First-principles data

compound; case; functional; remark; Nb 3d XPS chemical shift vs. Nb on the Hf site (q = +1) [eV]
baddeleyite-type hafnia; Nb atom occupying a Hf lattice site complexed with a S atom occupying an O lattice site, charge +1, on the O site with 3 Hf at 2.04 to 2.14 Å, atom: Nb with 6 O at 1.93 to 2.25 Å and 1 S at 2.32 Å, part of the defect; HSE06 ΔSCF on r2SCAN geometries; such values missed their lab check, which had only other elements; -0.59